formula; functional; remark; migration energy of the Li–vacancy pair on Rh sites [eV]; migration barrier of the Li interstitial or interstitialcy [eV]
Li diffusion in bulk fcc Rh; r2SCAN; this method missed its lab check; 1.68; 1.66